optB86b-vdW run on PbCaTe2 (No. 166) finished: net magnetic moment μ = 0.00 Bohr magnetons per atom
DFT-HSE06 run on ZrTaO4 (P21/c) finished: net magnetic moment μ = 0.00 Bohr magnetons per atom
r2SCAN+U run on SnHf7Cr8F48 (No. 139) (remark: the magnetic order is undecided) finished: net magnetic moment μ = 0.25 Bohr magnetons per atom
r2SCAN+rVV10 run on Co2AsTe2 (No. 194) finished: net magnetic moment μ = 0.00 Bohr magnetons per atom
r2SCAN+rVV10 run on ZnMg3Se4 (No. 215) finished: net magnetic moment μ = 0.00 Bohr magnetons per atom
DFT-r2SCAN run on Sn2Pd2Ce (No. 11) (remark: the magnetic order is undecided) finished: net magnetic moment μ = 0.22 Bohr magnetons per atom
r2SCAN+rVV10 run on SnCdSbAs (No. 24) finished: net magnetic moment μ = 0.00 Bohr magnetons per atom
DFT-r2SCAN run on Cu3BaO4 (No. 65) finished: net magnetic moment μ = 0.00 Bohr magnetons per atom
DFT-r2SCAN run on TiNaSi2O6 (No. 15) (remark: the magnetic order is undecided) finished: net magnetic moment μ = 0.10 Bohr magnetons per atom
DFT-r2SCAN run on Sn3Mg6Ba2 (No. 189) finished: net magnetic moment μ = 0.00 Bohr magnetons per atom
DFT-r2SCAN run on GaKSb4 (No. 62) finished: net magnetic moment μ = 0.00 Bohr magnetons per atom
DFT (LDA) run on Ti4CdN3 (No. 194) finished: net magnetic moment μ = 0.00 Bohr magnetons per atom